Computed values

[r2SCAN+U] Ba3 Bi1 Fe1 O12 Ti3 (R3m): bulk modulus = 114 GPa
[r2SCAN+rVV10] Na3 O18 Sb3 Te2 W1 (P321): bulk modulus = 116 GPa
[DFT (r2SCAN)] Ag1 O1 P1 Th1 (P4/nmm): bulk modulus = 127 GPa
[DFT (r2SCAN)] P2 S1 Y4 (R-3m): bulk modulus = 72 GPa
[DFT (r2SCAN)] CuSi2BAs4 (I-42m): bulk modulus = 96 GPa
[DFT (r2SCAN)] Zr3B4N (P-6m2): bulk modulus = 247 GPa
[DFT (r2SCAN)] vanadium ruthenium silicide (V₂RuSi) (F-43m): bulk modulus = 224 GPa
[r2SCAN+rVV10] CsAu intermetallic (P6₃/mmc): bulk modulus = 23 GPa
[DFT (r2SCAN)] yttrium scandium nitride (YScN₂) (R-3m): bulk modulus = 187 GPa
[DFT (r2SCAN)] Ta₃Nb₃Ga₂ intermetallic (R32): bulk modulus = 181 GPa
[r2SCAN+rVV10] Al1 Ge1 Se1 (R-3m): bulk modulus = 37 GPa
[DFT (r2SCAN)] aluminum oxide (Al₂O₃) (C2/m): bulk modulus = 194 GPa [measured: Al2O3 (trigonal, R-3c): bulk modulus = 251 GPa (polycrystal, 293 K)]
[DFT (r2SCAN)] F2 O23 Si10 Zn4 (C2): bulk modulus = 41 GPa
[DFT (r2SCAN)] bismuth vanadium oxide (BiVO₄) (Pnc2): bulk modulus = 74 GPa [measured: BiVO4 (C2/c): bulk modulus = 150 GPa]
[r2SCAN+rVV10] TlAgTe (Pnma): bulk modulus = 44 GPa
[DFT (r2SCAN)] Cd1 Ga2 P4 Si1 (I-42m): bulk modulus = 85 GPa